Calculated properties

Fe_Ir in Zr3IrRhAuZn3 (P3, #143) (1 in 6) was studied in N12, where its DOS within ~0.4 eV of E_F equals 0.643 states/eV per atom.
Within rVV10, LaCu2Bi2S2O4 (C2/m, #12) (remark: doubtful: it relaxed to a cell whose proportions differ from the given one's by over 8%) is found to have a DOS within ~0.4 eV of E_F of 0.398 states/eV per atom.
Ca3Ir2Si4 (calcium iridium silicide) (C2/m, #12) was studied in HISS, where its DOS within ~0.4 eV of E_F equals 0.314 states/eV per atom.
Ni substituting for Ti (14-fold site) in Ti (P6/mmm) (1 in 36) was studied in DFT-PBEsol, where its DOS within ~0.4 eV of E_F equals 1.170 states/eV per atom.
Within DFT-PBEsol, Pb_Ga in Zr2GaSb3 (zirconium gallium antimonide) (P-4m2, #115) (1 in 4) is found to have a DOS within ~0.4 eV of E_F of 0.365 states/eV per atom.
Within DFT-PBEsol, Cr5WOs2S8 (chromium tungsten osmium sulfide) (P1, #1) is found to have a DOS within ~0.4 eV of E_F of 0.465 states/eV per atom, a G_VRH of 78.88 GPa, an aggregate Young's modulus Y (VRH) of 206.4 GPa, a Γ-point frequency of the computational cell's topmost phonon branch of 520.8 cm^-1, an energy relative to the composition-weighted average of W3OsS4 and Cr3OsS4 in their P-1 forms of 0.905 meV/atom and a Poisson's ratio from the Hill-averaged bulk and shear moduli of 0.308.
Within DFT (LDA), Ga substituting for Ge in CaNiAgGe (P4/nmm) (1 in 8) is found to have a DOS within ~0.4 eV of E_F of 0.599 states/eV per atom.
YTe2 (yttrium telluride) (P4/nmm, #129) was studied in HSE03 (remark: doubtful), where its DOS within ~0.4 eV of E_F equals 0.123 states/eV per atom.